Simulation summary

When GaAlBSb3 in Cm, monoclinic is calculated with r2SCAN meta-GGA, the lattice constant a is 7.167 Å, the lattice constant b is 4.140 Å, the lattice constant c is 10.30 Å, the density is 5.140 g/cm³, the mean distance to the nearest neighbour is 2.475 Å and the mean distance from Ga to its 4 nearest neighbours is 2.601 Å.

When ordered Cu2Al0.5Ga0.5S3 in Cm, monoclinic is calculated with HISS, the volume is 18.3 Å³/atom.

We ran LAK on ordered NaMgP0.5As0.5 in P4mm, tetragonal (remark: doubtful: the cell isn't fully relaxed) and found that its formation energy is -0.72 eV/atom.

We ran B3PW91 on enargite-type copper(I) tetrathiophosphate (-0.8% biaxial strain in the (001) plane) and found that its calculated smallest direct gap is 2.773 eV.

We ran SevenNet-0 (machine-learned potential) on ordered Ca3Mg0.5Cd1.5Ga in I4mm, tetragonal and found that its formation energy is -0.35 eV/atom.

We ran DFT (PBEsol) on MgZn2Hg2Te5 in Imm2 and found that its lowest optical phonon at the zone centre (negative if imaginary) is 21.87 cm⁻¹.

When Ni2SnO4 in Fd-3m (on the lattice of Ni2GeO4) is calculated with DFT (PBEsol), the calculated band gap is 0.00 eV.

We ran DFT-LDA on Cs2K2TiTe4 in C222, orthorhombic and found that its mean electronic relative permittivity is 3.521 and its long-wavelength refractive index (mean over directions) is 1.876.

We ran evGW0@r²SCAN on TlBiS2 in R3m and found that its calculated band gap is 1.17 eV. Measurements on TlBiS2 (R-3m) find a band gap of 0.4 eV.

We ran r2SCAN meta-GGA on Ca4Bi2O in I4/mmm (+2.25% shear strain between [001] and [110]) and found that its energy relative to the unstrained cell is 1.193 meV/atom and its shear stress is 0.643 GPa.

We ran vdW-DF on rhombohedral aluminium trifluoride and found that its formation energy is -3.85 eV/atom. In experiments on it, the formation enthalpy is -1504 kJ/mol (298 K).

We ran TM on NbTi2Ru in P4/mmm, tetragonal and found that its density of states within about 0.2 eV of the Fermi level is 0.882 states/eV per atom and its mean Fermi velocity is 3.894 10⁵ m/s.

We ran SevenNet-0 (machine-learned potential) on TiMoRh3Co3 in P-4m2, tetragonal and found that its bulk modulus is 207 GPa.

When ordered ZnS0.25Se0.75 in P-4m2, tetragonal is calculated with DFT (PBEsol), the lattice constant a is 3.941 Å, the lattice constant c is 11.12 Å, the density is 5.100 g/cm³ and the mean distance to the nearest neighbour is 2.401 Å.

When manganese hexafluorozirconate in Fm-3m, cubic (on the lattice of MnTiF6) is calculated with AM05 (remark: without LO-TO splitting), the highest zone-center phonon frequency is 729 cm-1.

When YTiRu2 in P4/mmm, tetragonal is calculated with r²SCAN+D3(BJ), the calculated band gap is 0.00 eV.